Computed values

compound; symmetry; system; theory; result
Pd8InSb2; C2/m; (51-1) surface; DFT-r2SCAN; surface energy σ 1.1 J/m2
Ca4Ir6O19; I23; neutral oxygen-site vacancy, O-rich growth conditions; DFT-r2SCAN; energy of formation 1.2 eV